SnGeSeTe (space group R3m)
functional: rVV10
remark: doubtful
reciprocal of the direction-averaged inverse hole effective mass: 0.211 m₀

Au₄AsF (space group P4̄3m)
functional: DFT-PBE
reciprocal of the direction-averaged inverse hole effective mass: 0.315 m₀

Zr₂SnGeO₈ (space group P4̄m2)
functional: DFT-PBEsol
remark: doubtful
reciprocal of the direction-averaged inverse hole effective mass: 1.521 m₀

Zn₂CdS₂Se (space group P3m1), (0001)-plane biaxial strain: +2.4%, cell clamped out of plane
functional: DFT-PBEsol
reciprocal of the direction-averaged inverse hole effective mass: 0.282 m₀
strain energy: 10.14 meV per atom
average in-plane stress (σxx + σyy)/2 (tensile > 0): 3.167 GPa

Al2PAs (space group P3m1), +2% uniaxial strain along [0001]
functional: DFT-PBE
reciprocal of the direction-averaged inverse hole effective mass: 0.357 m₀

lithium manganese arsenate (space group I4̄), uniaxial strain ε = +0.8% along [001]
functional: DFT-PBE
remark: doubtful
reciprocal of the direction-averaged inverse hole effective mass: 8.820 m₀

Al₃InO₆ (space group Cm), (001) biaxial strain, ε = -0.8%
functional: DFT-PBEsol
remark: doubtful
reciprocal of the direction-averaged inverse hole effective mass: 2.517 m₀

lithium bismuthate (space group R3̄c)
functional: revPBE
remark: doubtful: the gap is so narrow that the bands may be inverted
reciprocal of the direction-averaged inverse hole effective mass: 0.420 m₀

Zn₂CdS₃ (space group P3m1), uniaxial strain ε = -2.4% along [11̄00]
functional: RPBE
reciprocal of the direction-averaged inverse hole effective mass: 0.548 m₀

LuY₃O₆ (space group R3), (0001) biaxial strain, ε = +1.2%
functional: DFT-PBEsol
remark: doubtful
reciprocal of the direction-averaged inverse hole effective mass: 1.457 m₀

α-silicon nitride, (0001) biaxial strain, ε = +2.4%
functional: GFN1-xTB (tight binding)
remark: doubtful
reciprocal of the direction-averaged inverse hole effective mass: 2.565 m₀

SnZrHf₂Se₈ (space group I4̄2m)
functional: DFT-r2SCAN
reciprocal of the direction-averaged inverse hole effective mass: 0.494 m₀

yttrium tantalate (space group P4̄m2)
functional: RPBE
reciprocal of the direction-averaged inverse hole effective mass: 1.413 m₀

SnHf2SiO8 (space group Immm)
functional: DFT-PBEsol
reciprocal of the direction-averaged inverse hole effective mass: 1.575 m₀

hafnium germanate (space group I4₁/a), (001) biaxial strain, ε = +3%
functional: DFT-PBEsol
remark: doubtful
reciprocal of the direction-averaged inverse hole effective mass: 0.879 m₀
strain energy: 26.16 meV per atom

MgGeZn₂O₄ (space group Pm)
functional: DFT-PBEsol
remark: doubtful
reciprocal of the direction-averaged inverse hole effective mass: 1.791 m₀